Mn-for-Al substitution at the Al3Sc(111)‖bilayer-graphene coincidence interface, interfacial area of 0.87 nm² per solute, 3:16 surface-cell matching, rotated 30°, strains of 1.8% and 1.8% applied to the graphene by rev-vdW-DF2 (remark: the same calculation in r2SCAN missed its lab check; an idealized interface, with no sites tried inside the graphene) => Rice-Wang strengthening energy per solute atom (positive = strengthening, negative = embrittling), solute remaining on the Al3Sc surface 0.03 eV
alpha-quartz SiO2 (P3_221, trigonal), complex formed by a Zr substitutional on Si and an O interstitial, charge -1, spin 1/2, about C1 symmetry, nucleus: O with 1 Si at 1.79 Å, 1 O at 2.04 Å and 1 Zr at 2.06 Å, part of the defect and with the most spin by HSE06 => site-projected net spin of p character (PAW sphere) 0.506 electrons
GaN, complex formed by a Fe substitutional on Ga and F at an interstitial site, spin magnetic moments of 4 and 5 μB in charge states 0 and -1, respectively by r2SCAN (remark: the same atoms are lower as another defect; from an extrapolated curve; such barriers missed their lab check, and real ones can be far lower) => classical hole-capture energy barrier from the crossing of the configuration-coordinate curves, initial charge -1 0.09 eV
fluorinated alpha-Al2O3(0001), 15.3 F/nm², reaction Al* + 3 F* + 2 N2H4(g) → Al vacancy + AlF3(N2H4)2(g) at a top Al atom (originally bonded to 3 O and 3 F), A = 1.37 nm² per surface cell by RPBE//r²SCAN+rVV10 (remark: not checked against measurements) => overall reaction energy, normalised to the number of atoms removed 0.33 eV
aqueous cleavage of the Si-Si bond of SiH-Si at a corner of a ten-atom cage cut from silicon and capped with H, as on a (111) face (a cluster model of silicon) by water (helped by H3PO4), explicit solvation by 3 further H2O, 1 mol dm⁻³ etchant, by an associative mechanism by PBE0-D3(BJ)/SMD//B3LYP-D4 (remark: this method missed its lab check) => effective activation Gibbs energy at 25 °C (maximum rise above the lowest preceding minimum, reactants included) 160.5 kJ/mol, log10 of the pseudo-first-order Eyring rate constant per bond in s⁻¹ at 25 °C and 1 mol/L etchant -15.3
isolated Bi adatom on the clean (001) surface of tetragonal β-Mo2N-type W2N by rev-vdW-DF2 (remark: the surface is metastable, as it has a lower form) => shortest distance to an W atom at the most stable adsorption site 2.94 Å, perpendicular height over the clean surface's highest atom, in the most favorable site 1.85 Å, net Bader charge at the lowest-energy adsorption site -0.23 e, magnitude of the Hirshfeld atomic spin population N↑ − N↓ of the adatom at the minimum-energy site 0.00 Bohr magnetons
Si(100)-(2×1):H,NH2 with one of each on every dimer and all NH2 along the same edge of the row, Ga atom (bonded to 3 C, and to N of the surface) of intact adsorbed GaEt3, surface coverage 0.85 nm⁻² by r²SCAN ΔSCF on r²SCAN+rVV10 geometries (remark: not checked against measurements) => gallium 2p3/2 core-level binding-energy shift relative to gas-phase TEG Ga bonded to 3 C -2.77 eV, initial-state part of the Ga 2p3/2 shift (relative to Ga bonded to 3 C in gaseous GaEt3) -1.35 eV, final-state (screening) part of the Ga 2p3/2 shift (relative to Ga bonded to 3 C in gaseous GaEt3) -1.42 eV
the gas-phase dissociative ionization e⁻ + SbH2(NEt2) → SbH2 + NEt2⁺ (rearranged) + 2 e⁻ by B2GP-PLYP-D3(BJ)//ωB97X-D3(BJ) (remark: not checked against measurements) => Eth (thermochemical, 0 K) 7.08 eV
amorphous In2O3, In atom (bonded to 6 O at 2.10 to 2.32 Å), defect-free, quenched sample 5 by HSE06 on r²SCAN geometries (remark: such values missed their lab check, which had only other elements; a learned potential made the glass) => QCC C_Q for In-115 -139 MHz
a single W adatom on Mo(110) with Cr in a quarter of its top layer by r²SCAN+rVV10 (remark: this method missed its lab check on metal adatoms; the added element's arrangement is assumed) => energy change on adsorbing an isolated atom on the surface (negative if bound) -6.553 eV
4H-SiC(11-20) with an overlayer of SiO2, Si atom (bonded to 3 O at 1.66 to 1.70 Å and 1 Si at 2.39 Å; 1.5 Å from the defect's centre; 1.9 Å into the amorphous SiO2 from the interface) at an O vacancy (charge 0; 3.1 Å into the amorphous SiO2 from the interface) in a stack by PBEsol ΔSCF on HSE06 geometries (remark: atoms' shifts narrowly missed their lab check; one small model of the interface; the frozen core made Si's shifts 12% too large in test molecules) => Si 2p CLS vs. the same atom with the defect absent -0.57 eV, initial-state contribution to the Si 2p core-level shift relative to the same atom without the defect -0.15 eV, core-hole screening contribution to the Si 2p shift with respect to the same atom in the absence of the defect -0.42 eV
hydroxyl-terminated hexagonal La2O3(0001) with a surface OH density of 10.0 nm⁻², reaction OH* + MeOH → OMe* + H2O (surface group's replacement), lateral cell area of 1.20 nm² by r²SCAN+rVV10 (remark: the saddle covers only part of the step) => net Bader charge of the reacting H atom at the saddle point 0.61 e
H-covered 3C-SiC(001)-2×1, reaction NH3(g) + H* → NH2* + H2(g) (exchange with a surface group; the two bonds swap partners) at a surface Si atom, 1.52 nm² cell by HSE06-D3(BJ)//r²SCAN+rVV10 (remark: not checked against measurements) => binding energy before reaction (negative if bound) -0.23 eV, reaction energy from separated reactants to separated products -0.29 eV, reaction energy excluding product desorption (separated reactants to adsorbed products) -0.35 eV, desorption energy E_des (gaseous product) 0.07 eV
bare rutile TiO2(110), ordered monolayer of the phosphonic acid C12H11O3P (R-PO(OH)2 → RPO3H* + H*, R = biphenyl-4-yl, H* on a surface anion), 2.61 molecules per nm², 1 per cell by r²SCAN+rVV10 on rev-vdW-DF2 geometries (remark: not checked against measurements; sensitive to the slab's thickness) => average reaction energy per adsorbate (uncoated surface and gas as reference, negative = favourable) -3.48 eV
transition state for the oxidative addition reaction Rh(CH2CHCH2)(CO)2 + CH3OH → RhH(CH2CHCH2)(CH3O)(CO)2 in the gas phase, on the singlet potential energy surface by ωB97X-D3(BJ) => d(O–H) of the breaking bond 1.54 Å, Mayer bond order for the O-H bond being cleaved 0.26, forming Rh–O bond length 2.13 Å, Mayer's bond order for the nascent rhodium-oxygen bond 0.50, forming Rh–H bond length 1.57 Å, Mayer's bond order for the nascent rhodium-hydrogen bond 0.65
loss of one H atom from adsorbed HCHO to the Ru(0001) surface, leaving HCO* and H*, at a CH2CHCHCH2 precoverage of 2.0 per nm², lateral cell area: 1.02 nm² by rev-vdW-DF2 (remark: this method missed its lab check on clean surfaces' barriers; an adsorbed state may be short-lived) => reverse activation barrier from the separately adsorbed products 0.54 eV
ZnInGaO4 (R3m, rhombohedral), Nb substitutional on Zn, ordered model, q = +3, n_def = 1×10²⁰ cm⁻³, without phonon-carrier scattering by PBEsol (partly with r²SCAN force constants) + T-matrix and Boltzmann transport (remark: the same calculation in r2SCAN missed its lab check on dopants that give free carriers; the defect's scattering is probably a little low; the real, disordered material conducts heat much less well) => average defect scattering rate of 0.5 THz phonons from the force-constant difference alone 0.058 ns⁻¹, average defect scattering rate of 1 THz phonons from the force-constant difference alone 1.4 ns⁻¹
the reaction Si(CH3)(CHCH2)* → SiCH3* + CH2CH* on Al/Cu-terminated η2-CuAl(001) (axes b < c < a) by harmonic transition-state theory on r²SCAN+rVV10//rev-vdW-DF2 (remark: the same calculation in rev-vdW-DF2 missed its lab check on barriers) => log₁₀ of the forward rate constant kf (s⁻¹) at 200 °C 1.8, log₁₀ of the forward rate constant kf (s⁻¹) at 300 °C 3.9, log₁₀ of the forward rate constant kf (s⁻¹) at 400 °C 5.4, log10 kb (s⁻¹ per site, unit coverages) at 300 °C 6.6
individual gold adatom on the surface of monolayer 1T-HfSe2 by rev-vdW-DF2 (remark: the same calculation in r2SCAN+rVV10 missed its lab check on metal adatoms) => energy change on adsorbing an isolated atom on the surface (negative if bound) -1.468 eV
cubic BN (F-43m) doped with Ge on 3.12% of the N sites (2.7×10²¹ cm⁻³), ordered neutral dopants, r2SCAN lattice parameters of the pristine host, site symmetry 3m, spin-orbit coupling neglected by TASK on r²SCAN geometries (remark: not checked against measurements; another form is close in energy, and other methods may prefer it) => unfolded valence-band dispersion velocity relative to the undoped valence band, at the energy where one hole per dopant would be accommodated 0.85, unfolded valence-band spectral weight retained at the filling level for one hole per dopant atom 68 %, Ge site projection of the valence band at the Fermi level of one hole per dopant 1.6 %, valence-band projection onto the replaced host atom prior to doping, at the Fermi level of one hole per dopant 2.7 %
the gas-phase dissociative ionization e⁻ + Pd(OH)(hfac) → Pd(OH)⁺ + hfac + 2 e⁻, hfac: hexafluoroacetylacetonato by PBE0-D3(BJ)//ωB97X-D3(BJ) (remark: not checked against measurements) => Eth (thermochemical, 0 K) 11.86 eV
Sr/Mo co-doped orthorhombic Pbcn HfO2 with 3.12% Sr and 3.12% Mo on the cation sites, zero external stress, random alloy modelled by one Hf30SrMoO64 SQS by r²SCAN+rVV10 (remark: not checked against measurements) => smallest pseudocubic lattice constant 4.930 Å, intermediate-length cell edge in the pseudocubic setting 5.196 Å, long-axis lattice parameter of the pseudocubic cell 5.684 Å
pristine aluminum (111) substrate, C atom (in C5H7CuO2; bonded to O and 2 C; one of 2 alike) of the adsorbed product of the step Cu(acac)2 → Cu(acac)* + acac*, surface coverage 0.91 nm⁻² by r²SCAN ΔSCF on r²SCAN+rVV10 geometries (remark: not checked against measurements; the product may have lower forms; a charge-transfer final state, so the main line may lie higher) => work-function-corrected C 1s binding energy shift vs. C with 4 bonded H neighbours in CH4 vapour (Φ of the adsorbate-free surface added) -0.75 eV, final-state (FS) term of the C 1s CLS (ref. C bound to 4 H in CH4 gas, adsorbate-free surface WF added) -4.76 eV
InP, Pt substitutional on In, charge +1, spin 1, about Cs symmetry, nucleus: In with 4 P at 2.55 to 2.61 Å, 4.17 Å from the atom with the most spin by HSE06 (remark: the ground state is unsure; the isotropic part lacks core polarization) => Fermi contact hyperfine parameter a of ¹¹⁵In 51.0 MHz, ¹¹⁵In dipolar hyperfine coupling T (A∥ = A_iso + 2T) 6.71 MHz